r2SCAN+rVV10 gives C14H15N3OS2 (P-1, no. 2) a Vzz at the O nucleus of -14.6 ×10²¹ V/m², a quadrupole asymmetry parameter for oxygen of 0.24, an O quadrupolar coupling constant CQ (absolute value) of 9.04 MHz and a highest O NQR frequency of 2.68 MHz.
r2SCAN predicts that Ba2Pt4CuIn3 (P-4m2, no. 115) has a Vzz at the Ba nucleus of -0.85 ×10²¹ V/m², a quadrupole asymmetry parameter for barium of 0.48, a Ba quadrupolar coupling constant CQ (absolute value) of 4.84 MHz, a highest Ba NQR frequency of 2.51 MHz, a Vzz at the Cu nucleus of 0.60 ×10²¹ V/m² and a quadrupole asymmetry parameter for copper of 0.00.